Task: estimate the r2SCAN result for a Pb$_8$Ti$_{15}$TcO$_{39}$N(100) slab [Pm].
Answer: E$_{surf}$ 0.52 J m-2

Q: What does r2SCAN+rVV10 give for an Ag$_2$S$_2$O$_7$(100) slab [C2/c]?
A: The E$_{surf}$ is 0.34 J m-2.

Task: estimate the r2SCAN result for the (130) surface of CsCuThSe3 [Cmcm].
Answer: E$_{surf}$ 0.38 J m-2

Q: What does r2SCAN give for a Cu$_3$AsSe$_2$S$_2$(30$\bar{1}$) slab [C2]?
A: The E$_{surf}$ is 0.31 J m-2.

Q: What does r2SCAN give for a NaY$_5$W$_{12}$O$_{32}$(10$\bar{2}$) slab [P2/m] (remark: may be polar)?
A: The E$_{surf}$ is 1.08 J m-2.

Q: What does r2SCAN give for the (010) surface of GaSi3C3N [Pmm2] (remark: may be polar)?
A: The E$_{surf}$ is 2.54 J m-2.

Q: What does RPBE give for a PdPt$_2$Ag$_{12}$Au$_{21}$(10$\bar{1}$) slab [P$\bar{1}$]?
A: The E$_{surf}$ is 0.72 J m-2.

Task: estimate the r2SCAN+rVV10 result for a CsCa$_2$Cl$_5$(1$\bar{1}$1) slab [P$\bar{1}$].
Answer: E$_{surf}$ 0.23 J m-2